When NiAs-type nickel bismuthide is calculated with DFT-r2SCAN, the wavelength of the dip in R(λ) is 530 nm and the reflectance at the dip is 52 %.
When orthorhombic MgRuGa2 (#63) is calculated with DFT-r2SCAN, the wavelength of the dip in R(λ) is 470 nm and the reflectance at the dip is 42 %.
We ran DFT-r2SCAN on BaCaCuSi3 (Fmmm) and found that its wavelength of the dip in R(λ) is 610 nm and its reflectance at the dip is 38 %.
When tetragonal LaGaAl3 (#107) is calculated with DFT-r2SCAN, the wavelength of the dip in R(λ) is 480 nm and the reflectance at the dip is 55 %.
When Hf2TcIr (Fm-3m) is calculated with DFT-r2SCAN, the wavelength of the dip in R(λ) is 430 nm and the reflectance at the dip is 48 %.
We ran DFT-r2SCAN on orthorhombic Sr3In4Sn4 (#71) and found that its wavelength of the dip in R(λ) is 520 nm and its reflectance at the dip is 57 %.
We ran DFT-r2SCAN on hexagonal Zr4GaC2Bi (#187) and found that its wavelength of the dip in R(λ) is 450 nm and its reflectance at the dip is 40 %.
We ran DFT-r2SCAN on Ta2NbPt (P42/mmc) and found that its wavelength of the dip in R(λ) is 670 nm and its reflectance at the dip is 62 %.
We ran DFT-r2SCAN on YMgPd2As2 (P63/mmc) and found that its wavelength of the dip in R(λ) is 510 nm and its reflectance at the dip is 34 %.
We ran DFT-r2SCAN on tetragonal Ru2MnSi (#123) and found that its wavelength of the dip in R(λ) is 450 nm and its reflectance at the dip is 48 %.
We ran DFT-r2SCAN on tetragonal AcOs2Si2 (#139) and found that its wavelength of the dip in R(λ) is 620 nm and its reflectance at the dip is 35 %.
We ran DFT-r2SCAN on Zr2FeCo (Fm-3m) and found that its wavelength of the dip in R(λ) is 390 nm and its reflectance at the dip is 48 %.